Computed values

Q: What does DFT-PBE give for La4PbSb2 (#122) ((001) in-plane biaxial strain of +0.8%)?
A: The E_strained − E_unstrained is 1.367 meV atom⁻¹ and the mean in-plane stress (negative in compression) is 0.781 GPa.

Q: What does optB86b-vdW give for cubic LaAlO3 (Pm-3m) (+2% biaxial strain in the (001) plane)?
A: The E_strained − E_unstrained is 9.590 meV atom⁻¹ and the mean in-plane stress (negative in compression) is 7.061 GPa.

Q: What does SevenNet-l3i5 (machine-learned potential) give for AlBN2 (#156) ((0001) in-plane biaxial strain of -1.2%)?
A: The E_strained − E_unstrained is 3.982 meV atom⁻¹ and the mean in-plane stress (negative in compression) is -6.551 GPa.

Q: What does MACE-MPA-0 (machine-learned potential) give for W4MoC5 (#8) (under uniaxial strain of -1% in the [010] direction)?
A: The E_strained − E_unstrained is 2.058 meV atom⁻¹ and the uniaxial normal stress (compression negative) is -6.432 GPa.